Simulation summary

Q: What does DD-PBE0 on HSE06 geometries give for a Mg–vacancy defect pair (Mg<sub>Hf</sub>–V<sub>O</sub>) in orthorhombic HfO<sub>2</sub> (space group Pca2<sub>1</sub>, #29) (charge -1, spin 1/2, on the O site with 3 Hf at a mean 2.10 Å, about C1 symmetry, nucleus: Hf with 6 O at 2.02 to 2.20 Å, with the most spin) (remark: the electron may be partly the host's own)?
A: The net unpaired spin inside the atomic Voronoi polyhedron is 0.250 electrons.